First-principles data

amorphous oxide of In and Ga in the atomic ratio 1:5, Ga atom (bonded to 5 O at 1.85 to 2.27 Å), defect-free, quenched sample 6
functional: r2SCAN
remark: such values missed their lab check; a learned potential made the glass
⁷¹Ga QCC (C_Q): -13.7 MHz
quadrupolar asymmetry parameter ηQ: 0.52

amorphous Ga-Zn oxide (Ga:Zn = 5:1), Ga atom (bonded to 4 O; 2.80 Å from the defect) at an O vacancy (charge 0; the missing O was bonded to 3 Ga; nearest metals Ga at 1.4 Å, Ga at 1.6 Å, Ga at 2.0 Å, Ga at 2.8 Å and Zn at 3.1 Å)
functional: LAK on r²SCAN geometries
remark: such values missed their lab check; a learned potential made the glass
⁷¹Ga QCC (C_Q): -25.1 MHz

amorphous oxide of Ga and Zn in the atomic ratio 2:1, Ga atom (bonded to 4 O; 3.61 Å from the defect) at an O vacancy holding one H (charge -1; as H on metal; the missing O was bonded to 2 Ga and 2 Zn; nearest metals Ga at 1.8 Å, Zn at 2.1 Å, Zn at 2.1 Å, Ga at 2.4 Å and Ga at 3.3 Å)
functional: r2SCAN
remark: such values missed their lab check; a learned potential made the glass; metals trap two of the electrons; includes a lasting rearrangement of the glass
⁷¹Ga QCC (C_Q): 22.6 MHz
quadrupolar asymmetry parameter ηQ: 0.12

amorphous oxide of In and Ga in the atomic ratio 1:2, Ga atom (bonded to 6 O; to 5 O without the defect; 2.35 Å from the defect) at interstitial H (charge -1; as a hydroxyl; nearest metals Ga at 2.3 Å, Ga at 2.5 Å, In at 2.5 Å, Ga at 2.9 Å and In at 3.0 Å)
functional: HSE06 on r²SCAN geometries
remark: such values missed their lab check; a learned potential made the glass; metals trap two of the electrons, and in HSE06 such forms are almost never as stable as charge +1; includes a lasting rearrangement of the glass; the sign means little, as η is near 1
⁷¹Ga QCC (C_Q): 12.6 MHz